Simulation summary

η-AuSn4 (Ccce), +3% shear strain between [010] and [001] / DFT-r2SCAN / mean distance to the nearest neighbour: 2.887 Å / shortest distance from Sn to its first shell of neighbours: 2.884 Å / longest distance from Sn to its first shell of neighbours: 3.069 Å
scheelite-type barium molybdate(VI), +3% axial strain along [100] at fixed cross-section / DFT-HSE06 / mean distance to the nearest neighbour: 1.930 Å / shortest distance from Ba to its first shell of neighbours: 2.761 Å / longest distance from Ba to its first shell of neighbours: 2.865 Å
monoclinic PdPtSi2 (P21/m, monoclinic), -3% biaxial strain in (100), no Poisson relaxation / DFT-r2SCAN / mean distance to the nearest neighbour: 2.405 Å / shortest distance from Pd to its first shell of neighbours: 2.405 Å / longest distance from Pd to its first shell of neighbours: 2.879 Å
NbFe2Co8 (C2/m), +1.8% shear strain between [010] and [100] / DFT-PBEsol / mean distance to the nearest neighbour: 2.408 Å / shortest distance from Fe to its first shell of neighbours: 2.405 Å / longest distance from Fe to its first shell of neighbours: 2.555 Å
trigonal ZrTeSe (P-3m1, trigonal), at the lattice parameters of PdTeSe / r2SCAN+D3(BJ) / mean distance to the nearest neighbour: 2.661 Å / mean distance from the Zr site to its 6 nearest neighbours: 2.681 Å
monoclinic RhTeCl (C2/m, monoclinic), +2.4% shear, axes [001] and [010] / HSE06+D3 / mean distance to the nearest neighbour: 2.517 Å / shortest distance from Cl to its first shell of neighbours: 2.503 Å / longest distance from Cl to its first shell of neighbours: 2.535 Å
trigonal ZrHf2Se4Te2 (P-3m1, trigonal), +1.5% biaxial strain in (0001), no Poisson relaxation / r2SCAN+D3(BJ) / mean distance to the nearest neighbour: 2.732 Å / shortest distance from Se to its first shell of neighbours: 2.668 Å / longest distance from Se to its first shell of neighbours: 2.713 Å
CoPtO2 delafossite, +2.25% shear, axes [1-100] and [0001] / DFT-r2SCAN / mean distance to the nearest neighbour: 1.919 Å / shortest distance from O to its first shell of neighbours: 1.892 Å / longest distance from O to its first shell of neighbours: 2.000 Å
monoclinic Hg2PbS2Se (C2, monoclinic), at the lattice parameters of CdHg2S2Se / r2SCAN+rVV10 / mean distance to the nearest neighbour: 2.525 Å / mean distance from the Pb site to its 4 nearest neighbours: 2.848 Å
orthorhombic Pb3FeMn2 (Cmmm, orthorhombic), at the lattice parameters of Mn2FeSn3 / DFT-PBEsol / mean distance to the nearest neighbour: 2.640 Å / mean distance from the Pb site to its 6 nearest neighbours: 2.658 Å
monoclinic KGeVCl6 (C2, monoclinic), moments alternating up-down-up-down / DFT-PBEsol / mean distance to the nearest neighbour: 2.475 Å
tetragonal Al5Pt4Ir (P4/mmm, tetragonal), at the lattice parameters of IrCo4Al5 / DFT-r2SCAN / mean distance to the nearest neighbour: 2.475 Å / mean distance from the Pt site to its 8 nearest neighbours: 2.482 Å
tetragonal Cs2SCl2Br4 (I4/mmm, tetragonal), at the lattice parameters of Cs2SeCl2Br4 / DFT-HSE06 / mean distance to the nearest neighbour: 2.730 Å / mean distance from the S site to its 6 nearest neighbours: 2.427 Å
orthorhombic MnCo3Fe4 (Pmmm, orthorhombic), at the lattice parameters of Fe4Pt3Mn / DFT-PBEsol / mean distance to the nearest neighbour: 2.602 Å / mean distance from the Co site to its 12 nearest neighbours: 2.640 Å
trigonal Ti2SnTe3Se3 (P3m1, trigonal), at the lattice parameters of SnPd2Te3Se3 / rev-vdW-DF2 / mean distance to the nearest neighbour: 2.696 Å / mean distance from the Ti site to its 6 nearest neighbours: 2.688 Å
orthorhombic TlCs2Cl3 (Immm, orthorhombic), at the lattice parameters of Cs2TlBr3 / DFT-HSE06 / mean distance to the nearest neighbour: 3.487 Å / mean distance from the Cl site to its 6 nearest neighbours: 3.576 Å
monoclinic AuPd3Ta4 (Pm, monoclinic), +1% biaxial strain in (100), no Poisson relaxation / DFT-r2SCAN / mean distance to the nearest neighbour: 2.686 Å / shortest distance from Au to its first shell of neighbours: 2.723 Å / longest distance from Au to its first shell of neighbours: 2.821 Å
tetragonal Pd3AuY2 (P4mm, tetragonal), +1.5% axial strain along [100] at fixed cross-section / DFT-r2SCAN / mean distance to the nearest neighbour: 2.951 Å / shortest distance from Au to its first shell of neighbours: 2.976 Å / longest distance from Au to its first shell of neighbours: 3.019 Å
Mn4GaZn (Cmmm), on the lattice of Mn4GaAl / DFT-r2SCAN / mean distance to the nearest neighbour: 2.384 Å / mean distance from the Zn site to its 14 nearest neighbours: 2.640 Å
SnS2, sheet, -1.2% biaxial strain in its plane / DFT-r2SCAN / mean distance to the nearest neighbour: 2.562 Å / height between the outermost atoms: 2.955 Å / shortest distance from Sn to its first shell of neighbours: 2.562 Å / longest distance from Sn to its first shell of neighbours: 2.562 Å
trigonal Sn8PtNi7 (P-3m1, trigonal), -2.25% axial strain along [1-100] at fixed cross-section / DFT-r2SCAN / mean distance to the nearest neighbour: 2.557 Å / shortest distance from Ni to its first shell of neighbours: 2.549 Å / longest distance from Ni to its first shell of neighbours: 2.645 Å
orthorhombic selenium(IV) oxide (P212121, orthorhombic), +2.4% shear, axes [100] and [001] / HSE06+D3 / mean distance to the nearest neighbour: 1.669 Å / shortest distance from O to its first shell of neighbours: 1.613 Å / longest distance from O to its first shell of neighbours: 1.842 Å
trigonal SnZrSe2Te2 (P-3m1, trigonal), at the lattice parameters of ZrPtSe2Te2 / r2SCAN+D3(BJ) / mean distance to the nearest neighbour: 2.783 Å / mean distance from the Sn site to its 6 nearest neighbours: 2.868 Å
TiNb2TaC4 (P2/m), +2.4% shear strain between [100] and [010] / DFT-r2SCAN / mean distance to the nearest neighbour: 2.199 Å / shortest distance from Nb to its first shell of neighbours: 2.215 Å / longest distance from Nb to its first shell of neighbours: 2.253 Å
Mn2Pt5Co (P3m1), +3% biaxial strain in the (0001) plane, other dimensions held / DFT-PBEsol / mean distance to the nearest neighbour: 2.640 Å / shortest distance from Co to its first shell of neighbours: 2.526 Å / longest distance from Co to its first shell of neighbours: 2.815 Å
rhombohedral Ga4HgAs4Se (R3m, rhombohedral), +3.6% axial strain along [1-100] at fixed cross-section / DFT-HSE06 / mean distance to the nearest neighbour: 2.480 Å / shortest distance from Hg to its first shell of neighbours: 2.568 Å / longest distance from Hg to its first shell of neighbours: 2.706 Å
cubic rubidium hexachlorostannate(IV) (Fm-3m, cubic), at the lattice parameters of K2SnCl6 / DFT-r2SCAN / mean distance to the nearest neighbour: 2.684 Å / mean distance from the Rb site to its 12 nearest neighbours: 3.535 Å
V4Pd5Pt3 (C2), +4.5% biaxial strain in the (001) plane, other dimensions held / DFT-r2SCAN / mean distance to the nearest neighbour: 2.694 Å / shortest distance from V to its first shell of neighbours: 2.668 Å / longest distance from V to its first shell of neighbours: 3.032 Å
rhombohedral WV3S6 (R3, rhombohedral), at the lattice parameters of Nb3WS6 / DFT-PBEsol / mean distance to the nearest neighbour: 2.420 Å / mean distance from the V site to its 6 nearest neighbours: 2.435 Å
tetragonal AuCuRu4Sc6 (I4/mmm, tetragonal), +1.5% shear, axes [100] and [001] / DFT-r2SCAN / mean distance to the nearest neighbour: 2.744 Å / shortest distance from Cu to its first shell of neighbours: 2.864 Å / longest distance from Cu to its first shell of neighbours: 3.253 Å
cubic BaKAs (F-43m, cubic), at the lattice parameters of KBaSb / DFT-HSE06 / mean distance to the nearest neighbour: 3.569 Å / mean distance from the As site to its 8 nearest neighbours: 3.569 Å
chalcopyrite copper gallium selenide, +2.4% shear, axes [110] and [001] / DFT-HSE06 / mean distance to the nearest neighbour: 2.425 Å / shortest distance from Cu to its first shell of neighbours: 2.434 Å / longest distance from Cu to its first shell of neighbours: 2.441 Å